Simulation summary

Within BEEF-vdW, BiSb$_{5}$As$_{3}$Se$_{3}$ (space group Cm, #8) (remark: doubtful: it includes the strain energy of another functional's geometry) is found to have a mixing energy relative to Bi$_{2}$AsSe and Sb$_{2}$AsSe in the R$\bar{3}$m structure of 2.773 meV/atom.
Bi$_{2}$Sb$_{4}$As$_{3}$Se$_{3}$ (space group P$\bar{1}$, #2) was studied in DFT-r2SCAN (remark: doubtful: the cell and its end members may not have kept one structure), where its mixing energy relative to Bi$_{2}$AsSe and Sb$_{2}$AsSe in the R$\bar{3}$m structure equals 1.579 meV/atom.